Computed values

Compound	Space group	System	Functional	Remark	Theoretical E_g^dir [eV]
RbAuSeO2	C2/c	-	DFT (PBEsol)	doubtful: two programs disagree under PBEsol	1.372
Cs3RbNa2Sb2	P3m1	-	hybrid DFT (HSE06)	-	0.937
SnPb2SSe2	P-3m1	-	optB88-vdW	-	0.345
Ba4PI4Br	C2/m	+1.6% biaxial strain in the (100) plane, other dimensions held	vdW-DF-cx	-	2.049
Li2AcBSe3S	Cm	-	hybrid DFT (HSE06)	-	2.314
GaAlNP	P3m1	-	HISS	-	0.562
LaAlTe2	Pm	-3.6% axial strain in the [001] direction	DFT (PBEsol)	-	0.444
indium orthoarsenate	Cmcm	-	PBE0	-	4.312